Simulation summary

When Ba2ZrPbO6 (No. 123) is calculated with rSCAN (remark: doubtful), the hole mass (harmonic mean over directions) is 0.586 m_e.

When ZrTiN2I2 (No. 25) is calculated with r2SCAN+rVV10, the hole mass (harmonic mean over directions) is 0.343 m_e.

When PbSb2O6-type strontium metaantimonate (No. 162) (-3% axial strain in the [0001] direction) is calculated with PBEsol, the hole mass (harmonic mean over directions) is 3.304 m_e, the energy relative to the unstrained cell is 3.859 meV/atom and the uniaxial stress, positive in tension is -2.582 GPa.

We ran PW91 on Al2B3N4P (No. 44) (remark: doubtful) and found that its hole mass (harmonic mean over directions) is 0.425 m_e.

When MgZnHgTe3 (No. 44) (+2% (001) biaxial strain, out-of-plane dimension fixed) is calculated with r²SCAN, the hole mass (harmonic mean over directions) is 0.238 m_e, the energy relative to the unstrained cell is 7.094 meV/atom and the mean in-plane stress, positive in tension is 1.677 GPa.

When scandium aluminate (ScAlO3) (No. 127) is calculated with PBE, the hole mass (harmonic mean over directions) is 0.690 m_e, the shear modulus (Hill average) is 119.8 GPa, the Young's modulus (Hill average) is 299.3 GPa, the energy relative to the R-3c structure is 139.4 meV/atom and the Poisson's ratio (Hill average) is 0.249. Experimentally, ScAlO3 (perovskite, Pnma) has a shear modulus of 140 GPa (isotropic aggregate value).

When KLiBi2O6 (No. 155) is calculated with AM05 (remark: doubtful: the gap is so narrow that the bands may be inverted), the hole mass (harmonic mean over directions) is 3.048 m_e.

We ran rSCAN on ZrHf3O8 (No. 21) (remark: doubtful) and found that its hole mass (harmonic mean over directions) is 1.923 m_e.

We ran r²SCAN on TiGe2O6 (No. 5) (remark: doubtful) and found that its hole mass (harmonic mean over directions) is 4.222 m_e.

When SiSb2O7 (No. 176) is calculated with PBEsol+D3 (remark: doubtful), the hole mass (harmonic mean over directions) is 3.387 m_e.

When HfSnO4 (No. 88) (external pressure of 8 GPa) is calculated with MS2, the hole mass (harmonic mean over directions) is 1.809 m_e.

We ran PBEsol on In2TeS (No. 11) and found that its hole mass (harmonic mean over directions) is 0.275 m_e and its energy relative to the Fmmm order is -13.02 meV/atom.

We ran PBEsol on Zn2Ga3AlO8 (No. 166) ((0001) plane strained biaxially by -0.75%) and found that its hole mass (harmonic mean over directions) is 1.944 m_e, its energy relative to the unstrained cell is 1.581 meV/atom and its mean in-plane stress, positive in tension is -3.029 GPa.

We ran TASK on MoSSe (No. 186) (+0.8% axial strain in the [1-100] direction) and found that its hole mass (harmonic mean over directions) is 0.697 m_e.

We ran PBE on corundum-type rhodium(III) oxide ((0001) plane strained biaxially by +1.6%) and found that its hole mass (harmonic mean over directions) is 2.029 m_e, its energy relative to the unstrained cell is 5.274 meV/atom and its mean in-plane stress, positive in tension is 4.845 GPa.

When orthorhombic sodium hydroxide (-1.5% axial strain in the [100] direction) is calculated with PBE (remark: doubtful), the hole mass (harmonic mean over directions) is 2.317 m_e.

When Ge3SiO8 (No. 65) ((001) plane strained biaxially by +1.5%) is calculated with r²SCAN, the hole mass (harmonic mean over directions) is 1.336 m_e, the energy relative to the unstrained cell is 5.001 meV/atom and the mean in-plane stress, positive in tension is 6.171 GPa.

When In2TeSe (R3m) is calculated with r2SCAN+D3(BJ), the hole mass (harmonic mean over directions) is 0.120 m_e.

We ran LDA on Cs3CdBr5 (No. 140) (remark: doubtful) and found that its hole mass (harmonic mean over directions) is 2.119 m_e.

We ran PW91 on In3GaP4 (No. 215) (-3% (001) biaxial strain, out-of-plane dimension fixed) and found that its hole mass (harmonic mean over directions) is 0.194 m_e.

We ran PBE on RbLiSO (No. 156) and found that its hole mass (harmonic mean over directions) is 2.650 m_e.

We ran AM05 on Sr2ZrSnO6 (No. 83) ((001) plane strained biaxially by -1%) and found that its hole mass (harmonic mean over directions) is 1.112 m_e.

When GeSi7 (No. 160) ((0001) plane strained biaxially by -1.5%) is calculated with LDA (remark: doubtful: the gap is so narrow that the bands may be inverted), the hole mass (harmonic mean over directions) is 0.206 m_e.

When AgAlTe2 (I-42d) (+2.25% biaxial strain in the (001) plane) is calculated with LDA, the hole mass (harmonic mean over directions) is 0.204 m_e.

When W2SSeTe2 (No. 156) ((0001) plane strained biaxially by -3%) is calculated with GLLB-SC, the hole mass (harmonic mean over directions) is 1.323 m_e.

When Zn2SSe (No. 156) is calculated with PBE, the hole mass (harmonic mean over directions) is 0.317 m_e.

We ran revPBE on WMoO6 (No. 103) ((110) plane strained biaxially by +2%) (remark: doubtful: the gap is so narrow that the bands may be inverted) and found that its hole mass (harmonic mean over directions) is 2.559 m_e.

We ran rSCAN on YGaN2 (No. 156) (remark: doubtful) and found that its hole mass (harmonic mean over directions) is 1.631 m_e.

When Cu2InAlO4 (No. 164) ((0001) plane strained biaxially by -1.6%) is calculated with RPBE (remark: doubtful), the hole mass (harmonic mean over directions) is 3.528 m_e.

We ran PBE on HfWO5 (No. 107) (external pressure of 9 GPa) (remark: doubtful) and found that its hole mass (harmonic mean over directions) is 1.631 m_e.

We ran GLLB-SC on W2Mo2S3Se5 (No. 156) ((0001) plane strained biaxially by -3%) and found that its hole mass (harmonic mean over directions) is 1.468 m_e.

When As2Se3 (C2/m) is calculated with LDA (remark: doubtful: the k-points may have missed a band edge, or a crossing of bands), the hole mass (harmonic mean over directions) is 0.216 m_e.